DFT results

an additional Cl atom in a-Mo$_2$C (in one cell, at the highest saddle of the easiest endless path, with nearby atoms Mo 2.22, Mo 2.29, Mo 2.29, Mo 2.48, Mo 2.62 Å away, without zero-point energy) was studied in RPBE on rescaled r2SCAN geometries (remark: not checked against measurements; a site's energy may be too low, if the glass itself settled; a most stable site has a host atom moved to another place, and a lower one may have been missed; an unconverged hop may be higher; for H in metallic glasses such barriers are mostly above the measured ones; a learned potential made the glass), where its activation energy for diffusion Q$_d$ equals 4.07 eV. Within RPBE on rescaled r2SCAN geometries, the substitutional Zn-F pair (both on Cu sites) in Cu (space group No. 225) (108-site supercell, 2.35 Å apart, on lattice sites 2.53 Å apart, sharing 3 host neighbours) (remark: the same calculation in r2SCAN missed its lab check on indium's pairs in Cu and Ag) is found to have an E$_b$ (positive if bound) of 0.104 eV. Within r2SCAN+rVV10, a C atom (bonded to 3 H and C; one of 6 alike) of intact adsorbed SiH2(NHtBu)2 on amorphous InGaZnO4 with 6.9 OH per nm² (coverage 0.43 per nm²) (remark: one small patch, and a learned potential made the glass; the surface is metastable, as it has a lower form; a bond of the surface opens) is found to have a carbon–hydrogen bond length of 1.09 Å, a bond distance R(C–C) of 1.53 Å and a height above the topmost non-hydrogen atom of the adsorbate-free surface of 4.5 Å. Within HISS, the vacancy–C complex (VO–CAl) in α-Al$_2$O$_3$ (net spin 1 μB at charge +2 and 0 μB at charge +1) (remark: one charge is never the lowest (negative U); this method missed its lab check) is found to have a (2+/1+) thermodynamic transition level above the valence band edge of 3.42 eV and a (2+/1+) thermodynamic transition level below the conduction band edge of 6.02 eV. Within GGA-PBEsol, a free-standing (10-10) nanofilm (thickness 1.7 nm) of Co (space group No. 194) (16 atomic layers, both faces Co-terminated and cut 0.71 Å above the next layer) (remark: this method missed its lab check on elements' work functions) is found to have a work function of 4.84 eV. Hg on Ga's site in wurtzite GaN (space group P63mc) (charge +1, spin 1, about Cs symmetry, nucleus: Ga with 4 N at 1.93 to 1.96 Å, 3.92 Å from the atom with the most spin, mean of 2 alike) was studied in DD-PBE0 on HSE06 geometries, where its ⁶⁹Ga quadrupole coupling constant equals -9.21 MHz and its Voronoi atomic spin population ρ equals 0.001 electrons. a shorted capacitor of polar (Pca21) ZrO2 (001) between Mo(110) electrodes (8 cation planes thick, bcc Mo strained to fit the film, abrupt single-domain model, polarization counted from cubic fluorite, with 1/2 O added for each outermost cation at its top interface, polarized toward the top interface) was studied in PBEsol with a finer k-mesh on r2SCAN+rVV10 geometries (remark: not checked against measurements; includes any change in the interface's reconstruction), where its excess-oxygen formation energy at the initially stoichiometric interface (uncorrected, chemical potential set by O$_2$ at 0 K) equals -4.18 eV per O added. An O atom (bonded to C) of intact adsorbed CO on aminated monoclinic HfO2(001), with 3.8 bridging NH2 and 3.8 bridging OH per nm² (coverage 0.95 per nm²) was studied in r2SCAN ΔSCF on r2SCAN+rVV10 geometries (remark: not checked against measurements; the surface is metastable, as it has a lower form), where its initial-state contribution to the oxygen 1s chemical shift from oxygen bonded to carbon in CO vapour equals 0.25 eV. Within DD-RSH-CAM, a P dopant on an O site (PO) in ordered Hf$_{0.5}$Zr$_{0.5}$O$_2$ (space group No. 65) (on the 4g site with 1 Hf + 2 Zr neighbours at a mean 2.10 Å) (remark: this method missed its lab check) is found to have a max. stable charge state q of 7 e. the gas-phase ligand exchange MoCp2Cl2 + BH3 → MoHCp2Cl + BH2Cl was studied in transition-state theory with Eckart tunneling on ωB97M-V//ωB97X-D3(BJ) (remark: not checked against measurements), where its decadic logarithm of the reaction rate constant in cm³ per molecule per second at 100 °C in the high-pressure limit equals -20.6, its decadic logarithm of the reaction rate constant in cm³ per molecule per second at 200 °C in the high-pressure limit equals -19.2, its decadic logarithm of the reaction rate constant in cm³ per molecule per second at 300 °C in the high-pressure limit equals -18.2 and its decadic logarithm of the reaction rate constant in cm³ per molecule per second at 400 °C in the high-pressure limit equals -17.5. Within r2SCAN+rVV10, a lone Ta adatom on 1.5% biaxially compressed Ti(0001) (remark: this method missed its lab check on metal adatoms; functionals disagree on its spin) is found to have an E$_{ads}$ (vs. isolated atom, negative = bound) of -6.124 eV. Within r2SCAN+rVV10//rev-vdW-DF2, the reaction CH3CH2I* → CH2CH2I* + H* on Mo(110) precovered with 5.3 Br per nm² (1.12 nm² cell) (remark: the same calculation in rev-vdW-DF2 missed its lab check on clean surfaces' barriers; the layer rearranges into a higher form than its reference, and a lower one may exist; an adsorbed state may be short-lived; the saddle is mainly another motion than the bond's breaking; further bonds break past the saddle) is found to have an activation barrier for the back reaction starting from separately adsorbed products of 0.34 eV. A Zn atom (bonded to 5 O; to 6 O without the defect; 2.55 Å from the defect) at an O vacancy with one H 3.7 Å away (charge -1; as H on metal; the missing O was bonded to 4 In; the metals nearest to the vacant site are Ga at 1.7 Å, In at 1.7 Å, In at 1.8 Å, In at 3.2 Å and Zn at 3.6 Å) in amorphous InGaZnO_x (In/Ga/Zn molar ratio 4/1/1) was studied in HSE06 on r2SCAN geometries (remark: such values missed their lab check; a learned potential made the glass; it may ionize in a larger cell; metals trap two of the electrons, and in HSE06 such forms are almost never as stable as charge +1), where its ⁶⁷Zn quadrupolar coupling constant C_Q equals 17.9 MHz. Within r²SCAN, Mg substituting for Si at the C core of a 30° Shockley partial in SiC (space group No. 216) (Burgers vector 1/6⟨112⟩, line along ⟨110⟩, glide plane (111), core structure: glide set, with its core atoms paired along the line, one defect per 12.3 Å of line) (remark: not checked against measurements) is found to have a (0/-1) transition level above the bulk valence band maximum for the defect at the dislocation core of 0.68 eV, a (-1/-2) transition level above the bulk valence band maximum for the defect at the dislocation core of 1.49 eV, a (+1/0) transition level above the bulk valence band maximum for the defect in bulk material of 0.21 eV, a (0/-1) transition level above the bulk valence band maximum for the defect in bulk material of 0.53 eV and a (-1/-2) transition level above the bulk valence band maximum for the defect in bulk material of 1.00 eV. An O atom (bonded to 1 In and 2 Ga at 1.84 to 2.18 Å) in amorphous InGaO_x (In/Ga = 1/1) (defect-free, quenched sample 5) was studied in LAK on r2SCAN geometries (remark: such values missed their lab check; a learned potential made the glass), where its NQCC C_Q for ¹⁷O equals 4.77 MHz. Within HSE06-D3(BJ) on r2SCAN+rVV10 geometries, a bilayer of GaSe-type GaInS2 (S-In-Ga-S from the bottom) on GaSe midway between AbbA BaaB and AbbA CbbC stacking (sites lettered from the bottom, anions in capitals, strained to a common lattice) (remark: not checked against measurements) is found to have a potential step (top vacuum minus bottom vacuum) of 370.5 mV.